DFT results

PtPdCo3 (space group Imm2, No. 44); PBEsol+DMFT; computed E_gap: 0.0 eV
ZnTe (space group F-43m, No. 216), +2.25% shear strain between [110] and [001]; DD-PBE0; computed E_gap: 1.7 eV [measured: unstrained ZnTe (F-43m): band gap = 2.26 eV (bulk)]